Calculated properties

crystal & case & theory & remark & nuclear quadrupole coupling constant C_Q of ¹⁷O [MHz] \\
\hline
amorphous-phase InGaZnO$_4$ & O atom (bonded to 1 Ga and 2 Zn; to 1 Ga and 3 Zn without the defect; 2.71 Å from the defect) at an O vacancy (charge 0; the missing O was bonded to 1 In, 1 Ga and 1 Zn; nearest metals In at 1.6 Å, Ga at 1.7 Å, Zn at 2.2 Å, Zn at 3.0 Å and Ga at 3.6 Å) & LAK on r2SCAN geometries & such values missed their lab check; a learned potential made the glass & 3.16 \\